Cu3Ni(110) slab (Cmmm), treated as non-magnetic; RPBE; surface energy: 1.33 J/m2
VSc2O5 (P21/m); r2SCAN+U; calculated band gap: 1.23 eV
Y4CaSi3O13 (P-3); hybrid DFT (HSE06); calculated band gap: 6.50 eV
V6O13 (C2/m); DFT (r2SCAN); shear modulus: 74 GPa; Young's modulus: 196 GPa